Simulation summary

Task: estimate the DD-r2SCANH with spin-orbit coupling result for tetragonal CdO4Zn3 (space group I-42m).
Answer: energy by which the lowest direct gap exceeds the band gap with the DD-r2SCANH functional 0.00 eV

Q: What does DD-r2SCANH with spin-orbit coupling give for trigonal CN2O2Y2 (space group P-3m1)?
A: The energy by which the lowest direct gap exceeds the band gap with the DD-r2SCANH functional is 0.00 eV.

Q: What does DD-r2SCANH with spin-orbit coupling give for trigonal Pb2RaSe2Te (space group P-3m1)?
A: The energy by which the lowest direct gap exceeds the band gap with the DD-r2SCANH functional is 0.00 eV.

Task: estimate the DD-r2SCANH with spin-orbit coupling result for orthorhombic Ac3AlO6 (space group Cmc21).
Answer: energy by which the lowest direct gap exceeds the band gap with the DD-r2SCANH functional 0.00 eV

Q: What does DD-r2SCANH give for tetragonal AlCLi (space group P4/nmm)?
A: The energy by which the lowest direct gap exceeds the band gap with the DD-r2SCANH functional is 1.43 eV.

Task: estimate the DD-r2SCANH with spin-orbit coupling result for orthorhombic Al3Sb3Te2Zn2 (space group Imm2).
Answer: energy by which the lowest direct gap exceeds the band gap with the DD-r2SCANH functional 0.18 eV

Task: estimate the DD-r2SCANH with spin-orbit coupling result for Ga2S3 (space group I-4).
Answer: energy by which the lowest direct gap exceeds the band gap with the DD-r2SCANH functional 0.01 eV

Task: estimate the DD-r2SCANH with spin-orbit coupling result for CsKSi2 (space group P23).
Answer: energy by which the lowest direct gap exceeds the band gap with the DD-r2SCANH functional 0.00 eV